When Ag3Zr2 [P4/nmm] (+2% biaxial strain in the (100) plane) is calculated with r2SCAN (remark: doubtful), the strain energy per atom is 3.510 meV/atom.
When Ga2Ag2Pt3Pd [I4mm] is calculated with r²SCAN+SOC, the cell volume per atom is 15.3 Å3/atom.
When InSiS3 [P-31m] is calculated with r²SCAN+D3(BJ), the lowest optical phonon frequency at Γ (imaginary shown as negative) is 58.50 cm^-1.
We ran PBEsol+D3(BJ) on MgLi2Cl2Br2 [Cmmm] and found that its lowest optical phonon frequency at Γ (imaginary shown as negative) is 93.27 cm^-1.
We ran PET-OMat-S (machine-learned potential) on Pt2Mo3W3 [P-4m2] and found that its formation enthalpy is -0.05 eV atom⁻¹.
When NbCu3Se3Te [R3m] is calculated with r²SCAN+D3(BJ)-ATM, the electron band mass is 1.02 mₑ.
When Ag3Ba2P [Pmm2] is calculated with PBEsol, the average DOS within approximately ±0.2 eV of the Fermi level is 0.413 states/eV per atom, the arithmetic mean of the Voigt and Reuss shear moduli is 20.78 GPa, the E_Hill is 54.41 GPa, the Drude ħω_p (rms average over x, y and z) is 3.247 eV, the ρ × λ (directional average) is 24.79 10⁻¹⁶ Ω m² and the Poisson's ratio (Hill) is 0.309.
When Zn3Cd3S2Te4 [P3m1] (+2.25% shear strain between [1-100] and [0001]) is calculated with PBEsol (remark: doubtful: the gap is so narrow that the bands may be crossed or inverted), the theoretical energy band gap is 0.02 eV.
When SnPb5S5Se [P3m1] (+3.6% biaxial strain in the (0001) plane) is calculated with PBEsol, the lowest optical phonon frequency at Γ (imaginary shown as negative) is -40.11 cm^-1.
When InPdPtSc [F-43m] (-3.6% biaxial strain in the (111) plane) is calculated with PBEsol+DMFT, the largest screened d-shell local moment in the paramagnetic phase is 0.018 μ_B, the largest unscreened (instantaneous) d-shell local moment is 0.703 μ_B and the quasiparticle mass renormalisation is 1.006.
We ran r2SCAN on CrV5 [P4/mmm] (on the lattice of Ta5Cr) (remark: doubtful) and found that its lowest optical phonon frequency at Γ (imaginary shown as negative) is 54.89 cm^-1.
When Zn3CdO4 [R3m] is calculated with HSE06, the lowest optical phonon frequency at Γ (imaginary shown as negative) is 46.90 cm^-1.